Calculated properties

## H-passivated Si(111) (one H per top-layer Si), recoil ejection of SiH from the surface, kick 50° from the outward normal at a random open azimuth to the group SiH as a whole, which has 3 Si-Si bonds to the surface and whose Si lies 1.50 Å below the highest atom, 1.15 nm² cell at 0 K, one trajectory after a recoil of 10.3 eV
r2SCAN molecular dynamics results
z(117.46 fs) − z(0) for SiH: 3.51 angstrom
z(156.97 fs) − z(0) for SiH: 4.01 angstrom
z(212.06 fs) − z(0) for SiH: 4.50 angstrom